DFT results

formula	space group	case	theory	result
AgIrCu2	Pmmm, orthorhombic	constrained to the Ru2IrAg lattice	rSCAN	N(E) within ~0.2 eV of EF 0.820 states/eV per atom; mean Fermi velocity ⟨vF⟩ 3.759 10⁵ m/s
Sn4SiGe3	P3m1, trigonal	-	LDA	N(E) within ~0.2 eV of EF 0.043 states/eV per atom